Computed values

When Tl2HSeBr (P21/m) is calculated with r2SCAN, the lowest zone-center optical phonon frequency (negative if imaginary) is 20.63 cm⁻¹, the ε∞ (isotropic average) is 6.021 and the orientationally averaged refractive index in the long-wavelength limit is 2.454.
We ran MACE-MPA-0 (machine-learned potential) on ordered Hf0.5Ti0.5B2 (#71) and found that its lowest zone-center optical phonon frequency (negative if imaginary) is 208.6 cm⁻¹.
When ordered HgBr1.5I0.5 (#8) (1 GPa) is calculated with LDA (remark: doubtful: it relaxed to a cell whose proportions differ from the given one's by over 8%), the lowest zone-center optical phonon frequency (negative if imaginary) is 21.98 cm⁻¹.
When Zr5Mo (C2/m) (+2.4% biaxial strain in the (001) plane, other dimensions held) is calculated with PET-OMat-S (machine-learned potential), the lowest zone-center optical phonon frequency (negative if imaginary) is 37.06 cm⁻¹.
We ran SevenNet-l3i5 (machine-learned potential) on RbCd2BO3Br2 (#155) and found that its lowest zone-center optical phonon frequency (negative if imaginary) is 27.98 cm⁻¹.
When YCuTl5 (#123) (in the unit cell of YCuIn5) is calculated with HSEsol, the lowest zone-center optical phonon frequency (negative if imaginary) is 50.73 cm⁻¹.
We ran PBEsol on SrMnGe (#129) ([001] axis strained uniaxially by +1%) and found that its lowest zone-center optical phonon frequency (negative if imaginary) is 81.89 cm⁻¹.
We ran HSE06 on Cu2CdGeS2Se2 (#42) ((001) biaxial strain, ε = -3.6%) and found that its lowest zone-center optical phonon frequency (negative if imaginary) is 53.75 cm⁻¹.
When RuRh4Al5 (#123) is calculated with SevenNet-0 (machine-learned potential), the lowest zone-center optical phonon frequency (negative if imaginary) is 60.07 cm⁻¹.
When Mg3P2 (P-3m1) is calculated with PET-OMAD-S (machine-learned potential), the lowest zone-center optical phonon frequency (negative if imaginary) is 155.5 cm⁻¹.
When MoAs2 (#12) ([001] axis strained uniaxially by +1.5%) is calculated with r2SCAN, the lowest zone-center optical phonon frequency (negative if imaginary) is 138.7 cm⁻¹.
We ran HSE06 on CrSi2 (Fddd) (+3% biaxial strain in the (001) plane, other dimensions held) and found that its lowest zone-center optical phonon frequency (negative if imaginary) is 174.6 cm⁻¹.
When BaSr3Ni4Si4 (I4mm) (at 2 GPa) is calculated with r2SCAN, the lowest zone-center optical phonon frequency (negative if imaginary) is 80.54 cm⁻¹.
We ran PBEsol on Y2GeO5 (#36) ((001) biaxial strain, ε = +1%) and found that its lowest zone-center optical phonon frequency (negative if imaginary) is 87.05 cm⁻¹, its ε∞ (isotropic average) is 4.081 and its orientationally averaged refractive index in the long-wavelength limit is 2.020. As measured, unstrained Y2GeO5 (phase not stated) has a refractive index of 1.848.
When ordered CdS0.2Se0.2Te0.6 (#160) ([0001] axis strained uniaxially by -1.6%) is calculated with r2SCAN, the lowest zone-center optical phonon frequency (negative if imaginary) is 21.00 cm⁻¹.
We ran r2SCAN on BiMoN3 (#26) and found that its lowest zone-center optical phonon frequency (negative if imaginary) is 39.91 cm⁻¹.
We ran PBEsol on InAlGe2 (P4/mmm) and found that its lowest zone-center optical phonon frequency (negative if imaginary) is 50.30 cm⁻¹.
We ran r2SCAN on CuSc2O (#160) ((0001) biaxial strain, ε = -3%) and found that its lowest zone-center optical phonon frequency (negative if imaginary) is 142.6 cm⁻¹.
When MgLaSn2 (P4/mmm) is calculated with optB88-vdW, the lowest zone-center optical phonon frequency (negative if imaginary) is 61.65 cm⁻¹.
We ran HSE06 on Co2FeAl (#123) and found that its lowest zone-center optical phonon frequency (negative if imaginary) is 188.0 cm⁻¹.
When K2Mg2Si2O7 (#162) (4.5 GPa) is calculated with PBEsol, the lowest zone-center optical phonon frequency (negative if imaginary) is 142.4 cm⁻¹.
When HfV4W (#216) (in the unit cell of TiV4W) is calculated with MACE-MPA-0 (machine-learned potential), the lowest zone-center optical phonon frequency (negative if imaginary) is 130.6 cm⁻¹.
When TiNb2GaC3 (R3m) is calculated with MACE-MPA-0 (machine-learned potential), the lowest zone-center optical phonon frequency (negative if imaginary) is 32.89 cm⁻¹.
When 8H-SiC (P63mc) is calculated with HSE06, the lowest zone-center optical phonon frequency (negative if imaginary) is 114.5 cm⁻¹.
We ran SevenNet-l3i5 (machine-learned potential) on PtAu3 (#12) and found that its lowest zone-center optical phonon frequency (negative if imaginary) is 57.16 cm⁻¹.
When Zn2Ge2Bi3As (C2) (on the lattice of Zn2Sn2Bi3As) is calculated with PBEsol, the lowest zone-center optical phonon frequency (negative if imaginary) is 39.74 cm⁻¹.
When Cs3Au2Br (Immm) (at 2 GPa) is calculated with vdW-DF3-opt2, the lowest zone-center optical phonon frequency (negative if imaginary) is 15.36 cm⁻¹.
When CsBi2F7 (Cmmm) is calculated with r2SCAN, the lowest zone-center optical phonon frequency (negative if imaginary) is -71.82 cm⁻¹, the ε∞ (isotropic average) is 2.729 and the orientationally averaged refractive index in the long-wavelength limit is 1.652.
When SiCl4 (#121) (in the unit cell of SiBr4) is calculated with LDA, the lowest zone-center optical phonon frequency (negative if imaginary) is 23.63 cm⁻¹.
We ran PBEsol on MgAg4Zn2Ga (P4/mmm) and found that its lowest zone-center optical phonon frequency (negative if imaginary) is 58.95 cm⁻¹.
When Hg2GeTe4 (#82) ([001], [100] shear strain component = +2.25%) is calculated with MACE-MPA-0+D3(BJ) (machine-learned potential), the lowest zone-center optical phonon frequency (negative if imaginary) is 31.46 cm⁻¹.
When CaClI (#12) ([001] axis strained uniaxially by -1.5%) is calculated with HSE06+D3, the lowest zone-center optical phonon frequency (negative if imaginary) is 43.88 cm⁻¹.